YLuO3 (No. 155)
functional: PET-OMat-S (machine-learned potential)
second-order elastic constant C44: 72.55 GPa
ν_VRH: 0.298
speed of sound (longitudinal, polycrystalline): 5.686 km/s
aggregate shear-wave velocity VS: 3.052 km/s
Debye temperature from elastic constants: 419.5 K

Ga3AlN2P2 (No. 8)
functional: SCAN+rVV10
remark: doubtful: it includes the strain energy of another functional's geometry
ΔHf: -0.5 eV/atom

AuCu3 (No. 47)
functional: PET-OMat-S (machine-learned potential)
remark: without LO-TO splitting
highest optical phonon frequency at Γ: 217 cm-1

ordered Ba5Mg0.5Cd0.5 (No. 139)
functional: MACE-MPA-0 (machine-learned potential)
compression modulus: 12 GPa

C54 titanium digermanide
functional: r2SCAN
electron-phonon resistivity at 300 K: 14 micro-ohm cm
experiment: resistivity = 20 μΩ cm

NaTlIn2Cl4 (No. 10)
functional: SevenNet-0 (machine-learned potential)
volume per atom: 31 Å³ per atom

FeNi2Te3 (No. 167)
functional: PBEsol
ΔH_mix relative to FeTe (P63/mmc) and NiTe (P63/mmc): 0.456 meV per atom
ν_VRH: 0.298
speed of sound (longitudinal, polycrystalline): 4.516 km/s
aggregate shear-wave velocity VS: 2.422 km/s
Debye temperature from elastic constants: 311.5 K

zinc-blende AlP (F-43m), -1% biaxial strain in the (110) plane
functional: LDA
calculated lowest direct band-gap energy E_dir: 3.265 eV
experiment: unstrained AlP (F-43m): smallest direct gap = 3.56 eV (300 K)

PtNi3Al4 (No. 229)
functional: HSE06
calculated band-gap energy: 0.0 eV

GaPSe4 (No. 112), pressurized to 0.5 GPa
functional: PBEsol+D3(BJ)
remark: doubtful: it relaxed to a cell whose proportions differ from the given one's by over 8%
calculated lowest direct band-gap energy E_dir: 0.977 eV

NiAs-type SnCu, biaxial ε∥ = +2.4%, (10-10) plane
functional: PBEsol
calculated band-gap energy: 0.0 eV

ScBr2I (No. 63)
functional: PBEsol
static relative permittivity: 9